1. OH-terminated disordered RuO2 layer on Ru(0001) at 3.8 OH/nm², modelling native ruthenium oxide, bis(ethylcyclopentadienyl)ruthenium adsorbed on a full inhibitor layer of acetylacetone (enol) (bound by Hacac + OH* → C5H7O2* + H2O; 2.5 per nm²), 1.57 nm² supercell: optB88-vdW//r2SCAN+rVV10 (remark: not checked against measurements; its electronic state is in doubt; one patch of a glass that a learned potential made) molecular adsorption energy (negative if bound) -1.61 eV
2. molybdenum (110) surface with an ordered (2×1) oxygen adlayer in three-fold hollows at half-monolayer coverage, tricarbonyl(trimethylenemethane)ruthenium adsorbed on a full inhibitor layer of aniline (bound by aniline → C6H6N* + ½ H2; 3.9 per nm²), less one molecule per cell,, 1.82 nm² supercell: r2SCAN+rVV10 (remark: not checked against measurements) molecular adsorption energy (negative if bound) -0.61 eV
3. a-HfO2 slab with 6.7 surface OH per nm², bis(tert-butylimido)bis(dimethylamido)molybdenum adsorbed, 2.39 nm² supercell: optB88-vdW//r2SCAN+rVV10 (remark: not checked against measurements; one patch of a glass that a learned potential made) molecular adsorption energy (negative if bound) -1.69 eV
4. tungsten (110) surface with an ordered (2×1) oxygen adlayer in three-fold hollows at half-monolayer coverage, HfCl4 adsorbed on a full inhibitor layer of aniline (bound by aniline → C6H6N* + ½ H2; 3.5 per nm²), 1.70 nm² supercell: rev-vdW-DF2//r2SCAN+rVV10 (remark: not checked against measurements) molecular adsorption energy (negative if bound) -0.33 eV
5. amorphous SiO2 with 4.1 OH per nm², bis(ethylcyclopentadienyl)ruthenium adsorbed on a full inhibitor layer of benzoic acid (bound by PhCOOH + OH* → C7H5O2* + H2O; 3.4 per nm²), 1.45 nm² cell: HSE06-D3(BJ)//r2SCAN+rVV10 (remark: not checked against measurements; one patch of a glass that a learned potential made; the slab has a lower form) molecular adsorption energy (negative if bound) -0.84 eV
6. amorphous MoO3 with an OH density of 4.1 nm⁻², as a model of native Mo oxide, MoO2Cl2 adsorbed on a full inhibitor layer of bis(dimethylamino)dimethylsilane (bound by SiMe2(NMe2)2 + H* → SiC4H12N* + C2H7N; 2.0 per nm²), 1.46 nm² supercell: HSE06-D3(BJ)//r2SCAN+rVV10 (remark: not checked against measurements; one patch of a glass that a learned potential made) molecular adsorption energy (negative if bound) -0.76 eV
7. β-Si3N4(0001) (surface coverage per nm²: 6.0 Cl, 6.0 NH), (cyclopentadienyl)tris(dimethylamido)hafnium adsorbed, 1.50 nm² supercell: rev-vdW-DF2//r2SCAN+rVV10 (remark: not checked against measurements) molecular adsorption energy (negative if bound) -0.54 eV
8. bare TiN(100), H2 adsorbed on a full inhibitor layer of butylamine (bound by BuNH2 → C4H10N* + ½ H2; 5.6 per nm²), 1.78 nm² cell: r2SCAN+rVV10 (remark: this method missed its lab check on layers' densities and losses) molecular adsorption energy (negative if bound) -0.10 eV
9. a-Al2O3 slab with 7.2 surface OH per nm², MoO2Cl2 adsorbed on a full inhibitor layer of octylphosphonic acid (bound by OctPO3H2 → OctPO3H2*; 4.5 per nm²), 1.11 nm² supercell: optB88-vdW//r2SCAN+rVV10 (remark: not checked against measurements; one patch of a glass that a learned potential made; the reference layer relaxed to a lower form; the slab has a lower form) molecular adsorption energy (negative if bound) -0.51 eV
10. clean (0001) facet of Ru, tricarbonyl(trimethylenemethane)ruthenium adsorbed on a full inhibitor layer of 1,2-ethanedithiol (bound by ethanedithiol → C2H5S2* + ½ H2; 3.2 per nm²), 1.57 nm² supercell: optB88-vdW//r2SCAN+rVV10 (remark: not checked against measurements) molecular adsorption energy (negative if bound) -0.52 eV
11. amorphous WO3 with 4.1 OH per nm² (a model of tungsten's native oxide), tricarbonyl(cycloheptatriene)molybdenum adsorbed, 1.46 nm² cell: HSE06-D3(BJ)//r2SCAN+rVV10 (remark: not checked against measurements; one patch of a glass that a learned potential made) molecular adsorption energy (negative if bound) -0.84 eV
12. θ-TaN(0001), with a full layer of NH in the places of the next N, MoCl5 adsorbed, 0.89 nm² supercell: r2SCAN+rVV10 (remark: not checked against measurements; crowded by its periodic images; includes a change of the surface's moments; the adsorbed molecule is an ion) molecular adsorption energy (negative if bound) -2.15 eV
13. clean (111) facet of Rh, bis(ethylcyclopentadienyl)ruthenium adsorbed on a full inhibitor layer of aniline (bound by aniline → C6H6N* + ½ H2; 3.0 per nm²), 0.99 nm² supercell: rev-vdW-DF2//r2SCAN+rVV10 (remark: not checked against measurements; crowded by its periodic images; its electronic state is in doubt; r2SCAN+rVV10's magnetism here may be an artefact) molecular adsorption energy (negative if bound) -1.07 eV
14. Cu2O(100) with a bridging OH density of 5.6 nm⁻², as a model of the native oxide on Cu, tetrakis(dimethylamido)hafnium adsorbed on a full inhibitor layer of acetylacetone (enol) (bound by Hacac + OH* → C5H7O2* + H2O; 2.8 per nm²), less one molecule per cell,, 1.43 nm² supercell: optB88-vdW//r2SCAN+rVV10 (remark: not checked against measurements) molecular adsorption energy (negative if bound) -1.27 eV
15. amorphous TiO2 at an OH density of 4.1 per nm² on which Ru(dmpd)2 has reacted with a surface O-H* to give O-Ru(dmpd)* and Hdmpd, H2 adsorbed, 1.46 nm² supercell: optB88-vdW//r2SCAN+rVV10 (remark: not checked against measurements; one patch of a glass that a learned potential made; the precursor's own reaction is doubtful) molecular adsorption energy (negative if bound) -0.38 eV
16. bare Co(0001), H2O adsorbed on a full inhibitor layer of acetylacetone (enol) (bound by Hacac → C5H7O2* + ½ H2; 2.7 per nm²), 1.47 nm² cell: r2SCAN+rVV10 (remark: this method missed its lab check on layers' densities and losses) molecular adsorption energy (negative if bound) -0.40 eV